First-principles data

Pd8Sn2As(113) slab (P4/mmm, No. 123) / LDA / E_surf 1.4 J/m²
La6IrO12 (R-3, No. 148) / r²SCAN / formation energy from the elements -3.1 eV atom⁻¹
Hf2Ni (I4/mcm, No. 140) / LDA / modulus of rigidity (G) 22 GPa / tensile modulus 64 GPa
Si12CO24 (P1), no spin / r²SCAN / density 1.82 g/cm3 / cohesive energy 6.32 eV atom⁻¹
Sc3AlTiGe3O14 (R-3m, No. 166), no spin / r²SCAN / formation energy from the elements -2.8 eV atom⁻¹
NbW3Mo2 (Imma, No. 74) / r²SCAN / calculated E_gap 0.0 eV
Co9Ge4B2(001) slab (I-42m, No. 121) / RPBE / E_surf 1.4 J/m²
HfZrN (Pmn21), slab: large / RPBE / DFT-RPBE adsorption energy E_ads of H -1.18 eV / energy of adsorption of OH (GGA-RPBE) -2.716 eV / RPBE adsorption energy of H relative to that of OH 1.54 eV
GdVO3 (Pnma, No. 62) / r2SCAN+U / net spin moment 1.0 μ_B/atom
Fe2Rh5Ge(010) slab (Pbam, No. 55) / r²SCAN / E_surf 2.2 J/m²
orthorhombic perovskite barium titanate / evGW0 / calculated E_gap 4.4 eV; vs lab value: BaTiO3 (perovskite): band gap 3.2 eV (approximate, undoped)
Mg5CdS6 (C2/m, No. 12), magnesium-site vanadium / the study of a defect in HSE06 (with r2SCAN's lattice and size correction) / HSE06 donor ionization energy 1.89 eV / deepest defect transition level measured from the nearer of the VBM and CBM (HSE06) 1.18 eV
terbium tantalate (P2/c, No. 13) / r²SCAN / average volume per atom 12 A^3/atom
CeMn2Ge4O12 (P4/nbm, No. 125) / r2SCAN+U / density 5.08 g/cm3 / E_compound − E_competing phases -1 meV/atom
VNi15Sn4 (P4/mmm, No. 123) / r²SCAN / incompressibility 195 GPa
ZrMn2 (P63/mmc, No. 194) / r²SCAN / density 6.69 g/cm3 / E_compound − E_competing phases -69 meV/atom / cohesive energy 4.21 eV atom⁻¹ / density of states at the Fermi energy 0.49 per eV per atom
LuAP (LuAP) / HSE / formation energy from the elements -3.4 eV atom⁻¹
Sr3CdV12O32 (C2/m, No. 12) / r2SCAN+U (remark: the magnetic order is undecided) / net spin moment 0.1 μ_B/atom
La2Al4O9 (Pbam, No. 55) / an estimate of Ce³⁺'s light (r2SCAN+U ΔSCF and a learned potential's force constants, scaled to measurement) (remark: in a strongly distorted host) / estimated Eem (Ce³⁺, 5d→4f) 2.85 eV
Ca2NbO4 (Pbam), (101) surface / r²SCAN / E_surf 1.0 J/m²
Zr8BC7 (Fm-3m, No. 225) / r²SCAN / formation energy from the elements -0.9 eV atom⁻¹
SrGa2O4 (P6322) / r2SCAN+rVV10 / net spin moment 0.0 μ_B/atom
Ag2InAlSe4 (I-4, No. 82) / r²SCAN / calculated E_gap 1.1 eV
LaZnGa (P63mc, No. 186) / r2SCAN+rVV10 / incompressibility 68 GPa
UCoGa5 (P4/mmm) / r²SCAN / formation energy from the elements 0.0 eV atom⁻¹
MgZn2S3 (Cmc21, No. 36), bands: hse06, direction: fastest, kelvin: 300, field: 100, length: 50 / ensemble Monte Carlo (on r2SCAN's valleys corrected by HSE06) / mean electron velocity over the first 50 nm of travel (E = 100 kV/cm) 1.75 10⁷ cm/s / Monte Carlo electron mobility along the field 380 cm²/(V s)
TbRh3Sn2 (P-3m1) / r²SCAN / elongation of the equilibrium crystal shape 1 / flatness of the Wulff construction 1.323 / surface area fraction of the dominant form on the equilibrium crystal shape 61 % / Wulff-shape surface energy Σγ_hkl A_hkl/ΣA_hkl 1.10 J/m² / E_f of a 5 nm nanoparticle -0.549 eV atom⁻¹ / sphericity of the equilibrium crystal shape 0.91
TeSe (P1, No. 1) / QSGW with the vertex / bandgap Eg (QSGW + vertex) 1.11 eV / lowest direct QP bandgap (QSGW incl. vertex correction) 1.17 eV; vs lab value: Se0.5Te0.5 (alloy, P3121): optical gap 0.75 eV (approximate, nominal composition, optical absorption)
CsLiSe (P4/nmm, No. 129) / r²SCAN / incompressibility 20 GPa
Ta18WGe11(20-1) slab (C2, No. 5) / r²SCAN / E_surf 1.7 J/m²
Ga2BiP (I-42d), interstitial Cd / the study of a defect (r2SCAN+rVV10, against HSE06's band edges) / formation energy of the defect with the Fermi level at mid-gap, under growth conditions that favour it 2.19 eV / interstitial formation energy at mid-gap (elemental reference) 2.19 eV
Cs24Pr7LuSb16O48 (P-3m1) / r²SCAN (remark: 4f moments left out) / net spin moment 0.0 μ_B/atom